Task: estimate the PBE result for orthorhombic OsAs$_2$ (Pnnm) (on the lattice of FeAs2).
Answer: mean nearest-neighbour distance 2.362 angstrom and mean Os-site bond distance (CN = 6) 2.401 angstrom

Task: estimate the MACE-MPA-0 (machine-learned potential) result for orthorhombic Fe$_3$Co$_2$Ni$_7$ (Pmm2) (+2.4% biaxial strain in the (001) plane).
Answer: E(ε) − E(0) 9.127 meV/atom and avg. in-plane stress (+ = tension) 5.126 GPa